Calculated properties

r2SCAN and r2SCAN+rVV10 run on Ag2MgP2S6 (C2/c) finished: maximum polar LO phonon wavenumber = 585 cm^-1
r2SCAN and HSE06 run on BaIrTeO6 (P312) finished: maximum polar LO phonon wavenumber = 684 cm^-1
r2SCAN+U and HSE06 run on BaSrMn2O5 (P4/mmm) finished: maximum polar LO phonon wavenumber = 703 cm^-1
r2SCAN and r2SCAN+rVV10 run on ZnPSeS2 (C2/m) finished: maximum polar LO phonon wavenumber = 590 cm^-1
r2SCAN+U+rVV10 and HSE06 run on Co(AsF3)2(AsF6)2 (P21/c) finished: maximum polar LO phonon wavenumber = 780 cm^-1
r2SCAN and HSE06 run on Rb2RuO4 (Pnma) (remark: has imaginary modes) finished: maximum polar LO phonon wavenumber = 859 cm^-1
r2SCAN+U and HSE06 run on CdV2(P2O7)2 (P-1) finished: maximum polar LO phonon wavenumber = 1311 cm^-1
r2SCAN+U and HSE06 run on GaZrMoO6 (P42nm) finished: maximum polar LO phonon wavenumber = 799 cm^-1
r²SCAN run on YGaO3 (P63/mmc) finished: maximum polar LO phonon wavenumber = 729 cm^-1
r²SCAN run on Li2Ba3V2O7Cl4 (C2/m) finished: maximum polar LO phonon wavenumber = 972 cm^-1
r2SCAN and r2SCAN+rVV10 run on AsP3 (Cm) finished: maximum polar LO phonon wavenumber = 501 cm^-1
r²SCAN run on IrAsTe (P213) finished: maximum polar LO phonon wavenumber = 256 cm^-1
r²SCAN run on SrCa2F6 (I4/mmm) finished: maximum polar LO phonon wavenumber = 449 cm^-1
r2SCAN and r2SCAN+rVV10 run on PbCN2 (Pnma) finished: maximum polar LO phonon wavenumber = 2164 cm^-1
r²SCAN run on LaY7O12 (C2/c) finished: maximum polar LO phonon wavenumber = 614 cm^-1
r²SCAN run on MgSeO4 (Cmcm) finished: maximum polar LO phonon wavenumber = 993 cm^-1